Computed values

Crystal & System & Method & Remark & Thermodynamic energy threshold E$_{thr}$ at 0 K [eV] \\
\hline
reaction CH$_{2}$OH(g) + e⁻ → CH$_{2}$⁺(g) + OH(g) + 2e⁻ & parent molecule: hydroxymethyl radical & B2GP-PLYP-D3(BJ)//ωB97X-D3(BJ) & not checked against measurements & 14.73 \\